First-principles data

Ta<sub>5</sub>EuK<sub>2</sub>O<sub>15</sub> (Pbam) was studied in r²SCAN, where its saturation magnetic polarisation J<sub>s</sub> equals 0.23 T.
Ga<sub>3</sub>NbTi<sub>4</sub> (I4/mcm) was studied in r²SCAN, where its saturation magnetic polarisation J<sub>s</sub> equals 0.24 T and its spin polarization ratio at the Fermi level equals 1 %.
Np<sub>3</sub>CeCs<sub>2</sub>O<sub>12</sub> (R-3m) was studied in r2SCAN+U, where its saturation magnetic polarisation J<sub>s</sub> equals 0.034 T.
EuGdAuTe3 (P21/m) was studied in r2SCAN+rVV10, where its saturation magnetic polarisation J<sub>s</sub> equals 0.90 T and its spin polarization ratio at the Fermi level equals 91 %.